When an O atom (bonded to 1 In and 2 Ga at 1.88 to 2.21 Å) in amorphous phase of In-Ga-Zn-O with 2:1:1 cation stoichiometry (defect-free, quenched sample 8) is calculated with HSE06 on r2SCAN geometries (remark: such values missed their lab check; a learned potential made the glass), the ¹⁷O quadrupole coupling constant (C_Q) is 5.61 MHz. We ran LAK on r2SCAN geometries on an O atom (bonded to 1 In and 2 Ga; 3.67 Å from the defect) at an O vacancy (charge +2; the missing O was bonded to 3 Ga; nearest metals Ga at 1.8 Å, Ga at 2.0 Å, Ga at 2.3 Å, Ga at 2.5 Å and Ga at 3.2 Å) in amorphous In-Ga oxide (In:Ga = 1:5) (remark: such values missed their lab check; a learned potential made the glass; includes a lasting rearrangement of the glass) and found that its ¹⁷O quadrupole coupling constant (C_Q) is 3.94 MHz. We ran HSE06 on r2SCAN geometries on an O atom (bonded to 1 In and 3 Zn at 1.90 to 2.19 Å) in amorphous phase of In-Ga-Zn-O with 5:1:3 cation stoichiometry (defect-free, quenched sample 6) (remark: such values missed their lab check; a learned potential made the glass) and found that its ¹⁷O quadrupole coupling constant (C_Q) is 0.86 MHz. When an O atom (neighbours In at 2.13 Å (which has 6 O), In at 2.24 Å (5 O), In at 2.25 Å (5 O), In at 2.31 Å (5 O); 2.89 Å from the defect) at an O vacancy holding two H (charge 0; as two H on metals; the missing O was bonded to 3 In; nearest metals In at 2.0 Å, In at 2.1 Å, In at 2.2 Å, In at 3.3 Å and Zn at 3.3 Å) in In-Zn-O in the amorphous phase (In:Zn at. ratio 5:1) is calculated with HSE06 on r2SCAN geometries (remark: such values missed their lab check; a learned potential made the glass), the ¹⁷O quadrupole coupling constant (C_Q) is -2.71 MHz and the quadrupole asymmetry parameter η is 0.54. We ran r²SCAN on an O atom (bonded to 2 Ga and 1 Zn; 3.24 Å from the defect) at interstitial H (charge +1; as a hydroxyl; nearest metals Ga at 2.4 Å, Ga at 2.5 Å, Ga at 2.6 Å, Zn at 2.9 Å and Zn at 3.1 Å) in amorphous Ga-Zn oxide (Ga:Zn = 1:1) (remark: such values missed their lab check; a learned potential made the glass; includes a lasting rearrangement of the glass) and found that its ¹⁷O quadrupole coupling constant (C_Q) is 5.40 MHz and its quadrupole asymmetry parameter η is 0.44. We ran LAK on r2SCAN geometries on an O atom (bonded to 3 In and 1 Ga; 3.01 Å from the defect) at an O vacancy (charge 0; the missing O was bonded to 1 In, 1 Ga and 1 Zn; nearest metals Ga at 1.7 Å, In at 1.8 Å, Zn at 1.9 Å, Ga at 3.7 Å and In at 4.0 Å) in amorphous phase of In-Ga-Zn-O with 1:2:1 cation stoichiometry (remark: such values missed their lab check; a learned potential made the glass) and found that its ¹⁷O quadrupole coupling constant (C_Q) is -2.76 MHz. We ran r²SCAN on an O atom (bonded to 3 Ga; 3.97 Å from the defect) at interstitial H (charge -1; as a hydroxyl; nearest metals Ga at 2.4 Å, Ga at 2.5 Å, Ga at 2.8 Å, Ga at 3.0 Å and Ga at 3.0 Å) in am-Ga2O3 (remark: such values missed their lab check; a learned potential made the glass; metals trap two of the electrons; includes a lasting rearrangement of the glass) and found that its ¹⁷O quadrupole coupling constant (C_Q) is 5.96 MHz and its quadrupole asymmetry parameter η is 0.33. When an O atom (bonded to 1 In, 1 Ga and 1 Zn; 3.41 Å from the defect) at an O vacancy holding two H (charge +2; as one H on metal and a hydroxyl; the missing O was bonded to 1 In, 1 Ga and 1 Zn; nearest metals Ga at 2.0 Å, In at 2.2 Å, Zn at 2.2 Å, Ga at 3.2 Å and Ga at 3.8 Å) in amorphous phase of In-Ga-Zn-O with 1:4:1 cation stoichiometry is calculated with r²SCAN (remark: such values missed their lab check; a learned potential made the glass), the ¹⁷O quadrupole coupling constant (C_Q) is 5.97 MHz and the quadrupole asymmetry parameter η is 0.16. We ran r²SCAN on an O atom (bonded to 2 In and 2 Zn; 3.92 Å from the defect) at interstitial H (charge -1; as H on metal; nearest metals Zn at 1.7 Å, Zn at 1.8 Å, In at 2.9 Å, Zn at 3.0 Å and Zn at 3.2 Å) in In-Zn-O in the amorphous phase (In:Zn at. ratio 1:2) (remark: such values missed their lab check; a learned potential made the glass; usually not the lowest form at this charge) and found that its ¹⁷O quadrupole coupling constant (C_Q) is -2.87 MHz and its quadrupole asymmetry parameter η is 0.86. When an O atom (bonded to 1 In and 2 Ga; 2.94 Å from the defect) at interstitial H (charge +1; as a hydroxyl; nearest metals In at 2.5 Å, In at 2.5 Å, In at 2.7 Å, Ga at 2.7 Å and Ga at 2.7 Å) in In-Ga-O in the amorphous phase (In:Ga at. ratio 1:2) is calculated with LAK on r2SCAN geometries (remark: such values missed their lab check; a learned potential made the glass), the ¹⁷O quadrupole coupling constant (C_Q) is 5.02 MHz. We ran r²SCAN on an O atom (bonded to 2 In and 1 Zn; 3.30 Å from the defect) at an O vacancy (charge 0; the missing O was bonded to 3 In and 1 Zn; nearest metals In at 1.6 Å, In at 2.1 Å, In at 2.4 Å, Zn at 2.7 Å and In at 3.7 Å) in In-Zn-O in the amorphous phase (In:Zn at. ratio 2:1) (remark: such values missed their lab check; a learned potential made the glass; it may ionize in a larger cell) and found that its ¹⁷O quadrupole coupling constant (C_Q) is 5.11 MHz and its quadrupole asymmetry parameter η is 0.47. We ran LAK on r2SCAN geometries on an O atom (bonded to 2 In and 2 Ga; 3.11 Å from the defect) at an O vacancy holding one H (charge -1; as H on metal; the missing O was bonded to 1 In, 1 Ga and 1 Zn; nearest metals In at 1.7 Å, Ga at 1.8 Å, Ga at 2.7 Å, Ga at 3.1 Å and In at 3.7 Å) in amorphous phase of In-Ga-Zn-O with 3:2:1 cation stoichiometry (remark: such values missed their lab check; a learned potential made the glass; metals trap two of the electrons, and in HSE06 such forms are almost never as stable as charge +1; includes a lasting rearrangement of the glass) and found that its ¹⁷O quadrupole coupling constant (C_Q) is -2.04 MHz. We ran HSE06 on r2SCAN geometries on an O atom (bonded to 4 In at 2.09 to 2.53 Å) in amorphous phase of In-Ga-Zn-O with 10:1:1 cation stoichiometry (defect-free, quenched sample 5) (remark: such values missed their lab check; a learned potential made the glass) and found that its ¹⁷O quadrupole coupling constant (C_Q) is 2.97 MHz. When an O atom (bonded to 2 Ga and 1 Zn at 1.84 to 1.98 Å) in Ga-Zn-O in the amorphous phase (Ga:Zn at. ratio 1:2) (defect-free, quenched sample 7) is calculated with HSE06 on r2SCAN geometries (remark: such values missed their lab check; a learned potential made the glass), the ¹⁷O quadrupole coupling constant (C_Q) is 4.92 MHz. When an O atom (bonded to 4 In; 3.55 Å from the defect) at interstitial H (charge -1; as a hydroxyl; nearest metals In at 2.3 Å, In at 2.7 Å, In at 2.7 Å, In at 2.8 Å and In at 3.1 Å) in am-In2O3 is calculated with r²SCAN (remark: such values missed their lab check; a learned potential made the glass; it may ionize in a larger cell; metals trap two of the electrons, and in HSE06 such forms are almost never as stable as charge +1; includes a lasting rearrangement of the glass), the ¹⁷O quadrupole coupling constant (C_Q) is -2.47 MHz and the quadrupole asymmetry parameter η is 0.45. When an O atom (bonded to 2 In and 1 Ga; 2.63 Å from the defect) at an O vacancy holding one H (charge +1; as H on metal; the missing O was bonded to 2 In and 2 Ga; nearest metals In at 1.9 Å, Ga at 2.0 Å, In at 2.1 Å, Ga at 2.9 Å and Ga at 3.6 Å) in In-Ga-O in the amorphous phase (In:Ga at. ratio 2:1) is calculated with HSE06 on r2SCAN geometries (remark: such values missed their lab check; a learned potential made the glass; includes a lasting rearrangement of the glass), the ¹⁷O quadrupole coupling constant (C_Q) is 5.27 MHz. We ran LAK on r2SCAN geometries on an O atom (bonded to 2 Ga and 1 Zn; 3.10 Å from the defect) at an O vacancy with one H 3.0 Å away (charge -1; as H on metal; the missing O was bonded to 2 Ga and 1 Zn; the metals nearest to the vacant site are Zn at 1.8 Å, In at 2.0 Å, In at 2.5 Å, Ga at 3.3 Å and Ga at 3.5 Å) in amorphous phase of In-Ga-Zn-O with 2:3:1 cation stoichiometry (remark: such values missed their lab check; a learned potential made the glass; metals trap two of the electrons, and in HSE06 such forms are almost never as stable as charge +1; includes a lasting rearrangement of the glass) and found that its ¹⁷O quadrupole coupling constant (C_Q) is 5.13 MHz. We ran LAK on r2SCAN geometries on an O atom (bonded to 4 Zn; 3.69 Å from the defect) at an O vacancy (charge +2; the missing O was bonded to 1 Ga and 2 Zn; nearest metals Zn at 1.8 Å, Ga at 2.4 Å, Zn at 2.5 Å, Zn at 2.7 Å and Ga at 2.8 Å) in amorphous phase of In-Ga-Zn-O with 1:3:6 cation stoichiometry (remark: such values missed their lab check; a learned potential made the glass; includes a lasting rearrangement of the glass) and found that its ¹⁷O quadrupole coupling constant (C_Q) is 2.02 MHz. We ran LAK on r2SCAN geometries on an O atom (bonded to 1 Ga and 2 Zn; 3.74 Å from the defect) at interstitial H (charge -1; as a hydroxyl; nearest metals Zn at 2.3 Å, Zn at 2.4 Å, In at 3.0 Å, Ga at 3.0 Å and In at 3.0 Å) in amorphous InGaZnO4 (cooled at 270 K/ps) (remark: such values missed their lab check; a learned potential made the glass; metals trap two of the electrons, and in HSE06 such forms are almost never as stable as charge +1) and found that its ¹⁷O quadrupole coupling constant (C_Q) is 4.96 MHz. When an O atom (bonded to 3 In; 3.19 Å from the defect) at an O vacancy with one H 2.6 Å away (charge -1; as H on metal; the missing O was bonded to 2 In and 1 Ga; the metals nearest to the vacant site are Ga at 1.6 Å, In at 1.9 Å, In at 2.0 Å, Ga at 3.6 Å and In at 3.7 Å) in In-Ga-O in the amorphous phase (In:Ga at. ratio 1:1) is calculated with LAK on r2SCAN geometries (remark: such values missed their lab check; a learned potential made the glass; metals trap two of the electrons, and in HSE06 such forms are almost never as stable as charge +1), the ¹⁷O quadrupole coupling constant (C_Q) is 5.64 MHz. When an O atom (bonded to 3 Ga; 2.64 Å from the defect) at interstitial H (charge +1; as a hydroxyl; nearest metals Ga at 2.4 Å, Ga at 2.5 Å, Ga at 2.5 Å, Zn at 3.0 Å and Ga at 3.1 Å) in amorphous Ga-Zn oxide (Ga:Zn = 5:1) is calculated with HSE06 on r2SCAN geometries (remark: such values missed their lab check; a learned potential made the glass), the ¹⁷O quadrupole coupling constant (C_Q) is 5.89 MHz. When an O atom (bonded to 3 In and 1 Ga; 2.66 Å from the defect) at an O vacancy holding two H (charge 0; as two H on metals; the missing O was bonded to 4 In; nearest metals In at 2.2 Å, In at 2.2 Å, In at 2.2 Å, In at 2.4 Å and In at 3.7 Å) in In-Ga-O in the amorphous phase (In:Ga at. ratio 3:1) is calculated with LAK on r2SCAN geometries (remark: such values missed their lab check; a learned potential made the glass), the ¹⁷O quadrupole coupling constant (C_Q) is 2.52 MHz. When an O atom (bonded to 2 Ga and 1 Zn; 3.67 Å from the defect) at an O vacancy with one H 2.8 Å away (charge -1; as H on metal; the missing O was bonded to 2 Ga and 1 Zn; the metals nearest to the vacant site are Ga at 1.5 Å, Ga at 1.5 Å, Zn at 2.6 Å, Ga at 3.5 Å and Zn at 3.5 Å) in Ga-Zn-O in the amorphous phase (Ga:Zn at. ratio 2:1) is calculated with HSE06 on r2SCAN geometries (remark: such values missed their lab check; a learned potential made the glass; metals trap two of the electrons), the ¹⁷O quadrupole coupling constant (C_Q) is 4.39 MHz. When an O atom (bonded to 2 In and 1 Ga; 3.92 Å from the defect) at an O vacancy (charge 0; the missing O was bonded to 4 In; nearest metals In at 1.8 Å, In at 2.0 Å, In at 2.4 Å, In at 2.7 Å and In at 3.6 Å) in amorphous In-Ga-Zn oxide (In:Ga:Zn = 4:1:1) is calculated with HSE06 on r2SCAN geometries (remark: such values missed their lab check; a learned potential made the glass; it may ionize in a larger cell), the ¹⁷O quadrupole coupling constant (C_Q) is 3.97 MHz.